Calculated properties

PET-MAD-S 1.6+D3(BJ) (machine-learned potential) run on trigonal WMoSSe2Te (P3m1, No. 156), -2% (0001) biaxial strain finished: volume per atom = 20.4 A^3/atom
DD-RSH-CAM run on NaGaCl3Br (Cm), Cm order with 44% unlike pairs finished: calculated bandgap energy = 7.28 eV